Computed values

r²SCAN+rVV10 gives the noncentrosymmetric orthorhombic Pca2₁ polymorph of ZrO2 (in-plane cell vectors of the polar phase's (101) plane scaled by -3% biaxial strain, own orientation of lowest energy) a mean Bader charge of Zr of 2.68 e and a mean Bader charge of O of -1.34 e.